First-principles data

| Compound | Space group | System | Theory | Result |
|---|---|---|---|---|
| orthorhombic Ti-Zn-Cd compound Ti$_{3}$Zn$_{2}$Cd | Cmmm | with the lattice vectors of Ti$_{3}$Zn$_{2}$Ga | r²SCAN | density of states N(E) averaged over approximately E$_{F}$ ± 0.2 eV 0.520 states/eV per atom; electron spin polarization in an energy window around E$_{F}$ 7.77 %; max. atomic spin moment m$_{s}$ 0.767 μ_B |
| tetragonal ScRh$_{2}$NiB (scandium rhodium nickel boride) | P4/mmm | (110) plane strained biaxially by +3% | WC | density of states N(E) averaged over approximately E$_{F}$ ± 0.2 eV 0.070 states/eV per atom |